{"compound": "Sc6P3TeSe2", "space_group": "C2/m", "method": "r²SCAN", "lowest optical phonon at the zone centre (negative if imaginary) [cm⁻¹]": 109.9}
{"compound": "La₂Zr₂O₅Te₂", "space_group": "I4/mmm", "method": "GGA-PBEsol", "hole mass (harmonic mean over directions) [m_e]": 0.429, "shear modulus (Hill average) [GPa]": 43.67, "Young's modulus (Hill average) [GPa]": 110.6, "elastic constant C11 [GPa]": 189.7, "elastic constant C12 [GPa]": 59.67}
{"compound": "FeZnAl", "space_group": "Fmm2", "method": "GGA-PBEsol", "density [g/cm³]": 6.628, "mean distance to the nearest neighbour [Å]": 2.446, "mean distance from Zn to its 14 nearest neighbours [Å]": 2.710}
{"compound": "MgHgZnSe₃", "space_group": "P3m1", "system": "-2% biaxial strain in the (11-20) plane", "method": "r²SCAN", "remark": "without LO-TO splitting", "highest zone-center phonon [cm⁻¹]": 303}